Calculated properties

1. thermal ALD of Ni on Ni(111) with an Ni(iPr-dad)2 half-cycle followed by an O₂ half-cycle, doses: 10 Pa for 2 s then 100 Pa for 10 s, with 5 s purges, iPr-dad: 1,4-diisopropyl-1,4-diazabutadiene: a mean-field microkinetic model on rev-vdW-DF2 (worse than guessing on published processes) (remark: this model missed its lab check; the growth of metal is probably false, as such processes give oxides; may miss an oxide, with no Hubbard U; the model has no sink for the precursor's carbon, so any that stays limits growth; no sign that the precursor is stable; saturation is unsure, as dense layers rebuild the surface; rests on which adsorbates are assumed to crowd each other; the precursor may go on decomposing, so the real window may end far lower; the film may be impure) maximum deposition temperature within the ALD window, scanned from 50 to 400 °C 400 °C